Computed values

[DFT (r2SCAN)] amorphous In-Ga-Zn oxide (In:Ga:Zn = 5:1:6), Zn atom (bonded to 4 O; 3.77 Å from the defect) at an O vacancy (charge 0; the missing O was bonded to 2 In and 1 Ga; nearest metals In at 1.6 Å, Ga at 1.7 Å, In at 2.4 Å, Zn at 3.3 Å and In at 3.6 Å) (remark: such values missed their lab check; a learned potential made the glass; it may ionize in a larger cell): ⁶⁷Zn quadrupolar coupling constant C_Q = -22.2 MHz, η (EFG) = 0.41
[HSE06 on r2SCAN geometries] amorphous GaZnO_x (Ga/Zn = 1/2), Zn atom (bonded to 4 O at 1.86 to 2.21 Å), pristine structure from quench run 4 (remark: such values missed their lab check; a learned potential made the glass): ⁶⁷Zn quadrupolar coupling constant C_Q = 44.6 MHz
[DFT (r2SCAN)] amorphous In-Ga-Zn oxide (In:Ga:Zn = 2:1:2), Zn atom (bonded to 4 O at 1.91 to 2.08 Å), defect-free, quenched sample 6 (remark: such values missed their lab check; a learned potential made the glass): ⁶⁷Zn quadrupolar coupling constant C_Q = 18.4 MHz, η (EFG) = 0.77
[HSE06 on r2SCAN geometries] amorphous GaZnO_x (Ga/Zn = 1/5), Zn atom (bonded to 4 O; 3.14 Å from the defect) at interstitial H (charge +1; as a hydroxyl; nearest metals Zn at 2.3 Å, Zn at 2.4 Å, Zn at 2.4 Å, Ga at 2.6 Å and Zn at 3.1 Å) (remark: such values missed their lab check; a learned potential made the glass; includes a lasting rearrangement of the glass; the sign means little, as η is near 1): ⁶⁷Zn quadrupolar coupling constant C_Q = -18.2 MHz